orthorhombic TlNiO3 in Pnma by r²SCAN+U → magnetic moment at the Ni site 1.20 μ_B
cubic Cs4Na3CeF12 in Im-3m by r²SCAN → avg. Bader charge (Cs) 0.92 e, avg. Bader charge (Na) 0.90 e, avg. Bader charge (Ce) 2.58 e, avg. Bader charge (F) -0.75 e
Ca3Ni3Al in Cmcm by r²SCAN → average volume per atom 20.1 A^3/atom
monoclinic Li3Ca2RuO6 in C2/m by r²SCAN → avg. Bader charge (Li) 0.90 e, avg. Bader charge (Ca) 1.54 e, avg. Bader charge (Ru) 2.03 e, avg. Bader charge (O) -1.30 e